DFT results

intermetallic AlCu (space group Cmcm) (on the lattice of SnCu) was studied in LDA, where its N(E) within ~0.2 eV of E_F equals 0.437 states/eV per atom and its Fermi velocity averaged over the Fermi surface equals 9.911 10⁵ m/s. barium platinum arsenide (BaPt₂As₂) (space group I4/mmm) was studied in HISS, where its N(E) within ~0.2 eV of E_F equals 0.368 states/eV per atom. Within HSE06, Mn2CoZn (space group P4mm) (at 5 GPa) (remark: doubtful: it relaxed to a cell whose proportions differ from the given one's by over 8%) is found to have a N(E) within ~0.2 eV of E_F of 0.323 states/eV per atom, a spin polarization near the Fermi level of -18.35 % and a highest spin moment of any atom of 4.338 Bohr magnetons. intermetallic CdNbPd₂ (space group P4/mmm) was studied in r2SCAN, where its N(E) within ~0.2 eV of E_F equals 0.474 states/eV per atom and its Fermi velocity averaged over the Fermi surface equals 5.495 10⁵ m/s. Within r2SCAN, intermetallic HfSc₃Ni₂ (space group Fmm2) is found to have a N(E) within ~0.2 eV of E_F of 1.494 states/eV per atom. Within r²SCAN+D3(BJ)-ATM+SOC, intermetallic RhCu₂In (space group P4/mmm) (-1.2% uniaxial strain along [001]) is found to have a N(E) within ~0.2 eV of E_F of 0.246 states/eV per atom, a Fermi velocity averaged over the Fermi surface of 6.729 10⁵ m/s, an E_strain of 0.794 meV atom⁻¹ and a σ_uniaxial (tensile > 0) of -1.556 GPa. Ir2CuNi (space group I-4m2) was studied in r²SCAN+rVV10, where its N(E) within ~0.2 eV of E_F equals 0.878 states/eV per atom and its Fermi velocity averaged over the Fermi surface equals 3.276 10⁵ m/s. Within r²SCAN+rVV10, NiAs-type TiS (-0.8% biaxial strain in the (10-10) plane) (remark: doubtful: the average over energy may be far from the value at the Fermi level itself, and can even change the other way) is found to have a N(E) within ~0.2 eV of E_F of 0.603 states/eV per atom.